Formula, Space group, Case, Method, Result
WSTe, "P3m1, No. 156", -, optB88-vdW, lowest optical phonon frequency at Γ (imaginary shown as negative) 104.6 1/cm
ordered W0.5Mo0.5Te2, "P-6m2, No. 187", (0001) plane strained biaxially by -3%, LDA, average volume per atom 23.1 A^3/atom